Compound & Method & Shortest bond from adsorbate Sc to surface Al [Å] & Shortest bond from adsorbate Sc to surface Sc [Å] & Shortest bond from adsorbate C to surface Al [Å] & Shortest bond from adsorbate C to surface Sc [Å] & Shortest bond from adsorbate N to surface Sc [Å] & Longest Sc-N bond length within the adsorbate [Å] \\
\hline
Sc(CH$_{3}$NCH$_{2}$)(N(CH$_{3}$)$_{2}$) on Al$_{3}$Sc(111) terminated by both Al and Sc & rev-vdW-DF2 & 2.67 & 3.43 & 2.19 & 2.50 & 2.20 & 2.20 \\